Computed values

compound; system; functional; result
zincblende Al0.75Sc0.25N with 8.33% of the cations replaced by Hf and 8.33% of the anions by C; zero pressure, one Al32Sc12Hf4C4N44 SQS; r2SCAN+rVV10; average volume per cation 23.58 Å^3
(Zn, Nb)-codoped w-GaN with Zn on 33.3% and Nb on 16.7% of cation sites; zero pressure, one Ga24Zn16Nb8N48 SQS; r2SCAN+rVV10; "average volume per cation 23.93 Å^3; lattice parameter ratio c/a 1.597; mean u parameter 0.3816"
antipolar o-HfO2 (Pbca) with Si substituted at 6.25% of the cation sites; lattice-matched to the polar phase's (111) plane under +3% biaxial strain, own minimum-energy orientation, cation disorder from a single Hf30Si2O64 SQS; r2SCAN+rVV10; "average volume per cation 33.79 Å^3; (σxx + σyy)/2 with z along the plane normal, tensile positive 11.0 GPa"
gallium-doped wurtzite Al0.75Sc0.25N (8.33% of cation sites); (0001) film, -3% biaxial strain, one Al32Sc12Ga4N48 SQS, lowest-barrier unconstrained switching path found, 48 f.u.; r2SCAN+rVV10; "cell volume per cation at the saddle point 22.47 Å^3; transition-state c/a ratio 1.697; calculated Eg (at the transition state) 3.67 eV"
yttrium-doped wurtzite AlN (16.7% of cation sites); ε = -1% (biaxial), (0001) film, Al40Y8N48 SQS supercell, collective wurtzite-to-wurtzite inversion via the layered-hexagonal geometry; r2SCAN+rVV10; "cell volume per cation at the saddle point 20.99 Å^3; transition-state c/a ratio 1.491; calculated Eg (at the transition state) 2.75 eV"
wurtzite GaN with Sc on 16.7% of the cation sites; (0001) film at 0% biaxial strain, one quasi-random Ga40Sc8N48 cell; r2SCAN+rVV10; "average volume per cation 23.54 Å^3; lattice parameter ratio c/a 1.606; mean u parameter 0.3805; (σxx + σyy)/2 with z along the plane normal, tensile positive 0.0 GPa"
GaN (wurtzite), Sc content 25% of all cation sites, Sc in alternate (0001) layers only; Ga36Sc12N48 periodic cell, no epitaxial constraint, relaxed lattice; r2SCAN+rVV10; "average volume per cation 24.06 Å^3; lattice parameter ratio c/a 1.599; mean u parameter 0.3818"
polar orthorhombic (Pca21) ZrO2 with Ba on 3.12% of the cation sites and compensating vacancies on 1.56% of the O sites; clamped to the polar phase's (111) plane at 0% biaxial strain, in its own lowest orientation, one quasi-random Zr31BaO63 cell; r2SCAN+rVV10; "average volume per cation 34.20 Å^3; (σxx + σyy)/2 with z along the plane normal, tensile positive -0.2 GPa"